Calculations on an α-PbO2-type TiO2 supercell of 8 formula units with 4 Ti replaced by Al and another 4 by Sb (lowest-energy configuration found, relaxed to zero stress, space group P2/c) with r²SCAN+rVV10 (remark: not checked against measurements; the α-PbO2-type cell's phonons weren't tested) yield a mean distance between aluminum and its coordinating neighbours of 1.904 angstrom, an effective number of nearest neighbors around Al of 6, a mean distance between antimony and its coordinating neighbours of 1.986 angstrom and an effective number of nearest neighbors around Sb of 5.9. Calculations on a regular C-C bond with added 2 F near the interface of SiO2 on the polar faces of 4H-SiC (model 4) (1.1 Å deep in 4H-SiC, interface 1, Si-face (0001) 4H-SiC/SiO2) with HISS (remark: one site in one model; the defect moves or rebonds away from this site; the passivant doesn't stay bonded at the defect; not checked against measurements) yield a binding energy of 2 F relative to free atoms (positive = bound), in charge state +1 before and after of 5.85 eV. Calculations on a Zn atom (bonded to 4 O; 3.96 Å from the defect) at an O vacancy holding one H (charge -1; as H on metal; the missing O was bonded to 2 In and 2 Zn; nearest metals In at 1.3 Å, In at 1.7 Å, In at 2.8 Å, Zn at 3.8 Å and Ga at 3.8 Å) in a-In–Ga–Zn–O with cation ratio In:Ga:Zn = 3:1:2 with HSE06 on r²SCAN geometries (remark: such values missed their lab check; a learned potential made the glass; metals trap two of the electrons, and in HSE06 such forms are almost never as stable as charge +1) yield a ⁶⁷Zn quadrupole coupling constant (C_Q) of 30.7 MHz. With r²SCAN + a Boltzmann size-effect model, we obtain for tetragonal Os2Al3 in I4/mmm (single-crystalline, (100) top surface, in-plane current with I ⟂ [010], specularity parameter p = 0 at all surfaces) (remark: not checked against measurements; its bulk resistivity comes from a calculation that missed its lab check) a 295 K resistivity of a square nanowire, 5 nm × 5 nm cross-section of 143 μΩ·cm, a 295 K resistivity of a square nanowire, 10 nm × 10 nm cross-section of 89.2 μΩ·cm and a 295 K resistivity of a square nanowire, 20 nm × 20 nm cross-section of 63.6 μΩ·cm. With r²SCAN+rVV10, we obtain for pseudomorphic Ir on Rh(110) (2 monolayers) (remark: the slab's magnetism may be an artefact) a work function of 5.13 eV, a closest film–substrate contact to Rh, first film layer of 2.74 angstrom, a Bader charge per atom in the first layer of -0.03 e, a layer-resolved Hirshfeld spin moment per atom of the top layer, absolute value of 0.04 Bohr magnetons and an εd − EF (top layer) of -2.34 eV. With r²SCAN+rVV10 on rescaled r²SCAN geometries, we obtain for F trapped at a vacancy of Pd in Pd2Si in P-62m (the lowest of the inequivalent Pd sites, F next to 1 Si, including the vacancy's formation, F taken from F2 gas, removed Pd referred to the pure element) (remark: not checked against measurements) an E_sol (no ZPE) of -0.54 eV and an energy of solution corrected for zero-point vibrations using r2SCAN frequencies of -0.52 eV. With r²SCAN+rVV10, we obtain for the reaction HfCl4 → HfCl3* + Cl* on amorphous Al2O3 with a surface F density of 7.2 nm⁻² (slab cell with a surface area of 1.11 nm²) (remark: one patch of a glass that a learned potential made; the slab has a lower form) a length of the new Hf-F bond in the product of 2.22 angstrom and a length of the new Cl-Al bond in the product of 2.26 angstrom. With transition-state theory on rev-vdW-DF2//r²SCAN+rVV10, we obtain for the reaction [C4H9O3P]H* + Hf(NMe2)4 → [C4H9O3P]Hf(NMe2)3* + HNMe2 (Hf(NMe2)4 = tetrakis(dimethylamido)hafnium) at a full inhibitor layer of butylphosphonic acid (bound by BuPO3H2 + OH* → PC4H10O3* + H2O; 0.7 per nm²) on methylated amorphous SiO2 with 2.8 Si-CH3/nm² and 1.4 OH/nm² (model of SiOCH) (A = 1.45 nm², P = 10 Pa) (remark: not checked against measurements; from a constrained structure, not a true saddle; one patch of a glass that a learned potential made; the slab may have a lower form; with estimated vibrations) a log10[k(250 °C)/s⁻¹] for the adsorbed precursor state reacting of 12.1, a decadic logarithm of the reverse reaction rate constant, k in s⁻¹, at 250 °C of -2.2 and a log10 of the reaction probability per impingement at T = 250 °C of -1.5. With RPBE//r²SCAN+rVV10, we obtain for F-adsorbed Mo(110) (θ = 3.6 F/nm², initially adsorbate-free surface) (A = 0.84 nm² per surface cell) (remark: r2SCAN+rVV10 missed its lab check on level shifts) a work function of 4.40 eV and a ΔWF vs. unmodified surface of 0.02 eV. With B2GP-PLYP-D3(BJ)//ωB97X-D3(BJ), we obtain for the gas-phase dissociative electron attachment e⁻ + In(NMe2)3 → In(NMe2)2⁻ + NMe2 (remark: not checked against measurements) a 0 K thermochemical threshold energy of 0.34 eV. With harmonic transition-state theory on optB88-vdW//rev-vdW-DF2, we obtain for the loss of one H atom from adsorbed CH3NH2 to the Ni/Si-terminated NiSi(111) surface, leaving CH2NH2* and H* (remark: the same calculation in rev-vdW-DF2 missed its lab check on barriers; a much lower path may exist) a log10 k_fwd (s⁻¹) at 200 °C of -2.9, a log10 k_fwd (s⁻¹) at 300 °C of 0.0, a log10 k_fwd (s⁻¹) at 400 °C of 2.1, a log10(k_rev/s⁻¹) at 300 °C, per site at unit coverages of -2.0 and a log10 of the reactive sticking coefficient at 300 °C of -4.7. With HSE06 on r²SCAN geometries, we obtain for an O atom (bonded to 2 In, 1 Ga and 1 Zn; 2.95 Å from the defect) at an O vacancy holding one H (charge -1; as H on metal; the missing O was bonded to 3 In; nearest metals In at 1.6 Å, In at 2.1 Å, In at 2.2 Å, Ga at 2.9 Å and Ga at 3.5 Å) in amorphous InGaZnO4 (cooled at 3 K/ps) (remark: such values missed their lab check; a learned potential made the glass; metals trap two of the electrons, and in HSE06 such forms are almost never as stable as charge +1) an electric quadrupole coupling constant C_Q of the O-17 nucleus of -2.13 MHz.